crystal & system & method & remark & result \\
\hline
amorphous Al2O3 on amorphous In3GaZn2O8 & Al atom (bonded to 5 O at 1.75 to 1.91 Å; 2.3 Å from the defect's centre; 5.3 Å into the amorphous Al2O3 from the interface) at interstitial H (charge +1; 3.6 Å into the amorphous Al2O3 from the interface) in a stack & PBEsol ΔSCF on HSE06 geometries & atoms' shifts narrowly missed their lab check; one small model of the interface; includes a wider rearrangement of the stack; the frozen core made Al's shifts 12% off in test molecules & change in the same atom's Al 2p binding energy on introducing the defect 0.82 eV; Al 2p core-level shift in the initial-state approximation, with respect to the same atom in the absence of the defect 0.83 eV; contribution of final-state screening to the aluminum 2p XPS shift compared with the same atom without the defect -0.01 eV \\
SiO$_{2}$/Al$_{0.25}$Ga$_{0.75}$N stack with interfaces on the polar Al$_{0.25}$Ga$_{0.75}$N faces & Al atom (bonded to 1 O at 1.80 Å and 3 N at 1.85 to 1.88 Å; bonded to the added O; 1.5 Å into the Al0.25Ga0.75N from the interface at the N face (000-1) of Al0.25Ga0.75N) at an N dangling bond (backed by two Ga and one Al) with O in place of the N (charge 0; 1.1 Å into the Al0.25Ga0.75N from the interface at the N face (000-1) of Al0.25Ga0.75N) in a stack & r2SCAN ΔSCF on HSE06 geometries & atoms' shifts narrowly missed their lab check; one small model of the interface; the frozen core made Al's shifts 12% off in test molecules & change in the same atom's Al 2p binding energy on introducing the defect 0.22 eV \\
amorphous Al$_{2}$O$_{3}$/amorphous InGaZn$_{4}$O$_{7}$ heterostructure & Al atom (bonded to 5 O at 1.75 to 2.01 Å; 3.0 Å from the defect's centre; 3.1 Å into the amorphous Al2O3 from the interface) at an O vacancy with added S (charge +6; 0.9 Å into the amorphous Al2O3 from the interface) in a stack & r2SCAN ΔSCF on HSE06 geometries & atoms' shifts narrowly missed their lab check; one small model of the interface; includes a wider rearrangement of the stack; an unsure alignment; atoms move off their sites; the passivant doesn't stay bonded at the defect; the frozen core made Al's shifts 12% off in test molecules & change in the same atom's Al 2p binding energy on introducing the defect 1.64 eV \\
wurtzite AlN & O$_\text{N}$-Zn$_\text{Al}$ pair, charge 0, atom: Al with 1 O at 1.87 Å and 3 N at 1.87 to 1.88 Å, 1.9 Å from the defect & r2SCAN ΔSCF & such values missed their lab check, which had only other elements & Al 2p XPS chemical shift relative to the defect-free host 0.61 eV; initial-state contribution to the Al 2p core-level shift relative to the perfect crystal 0.53 eV; final-state contribution to the Al 2p core-level shift relative to the perfect crystal 0.08 eV \\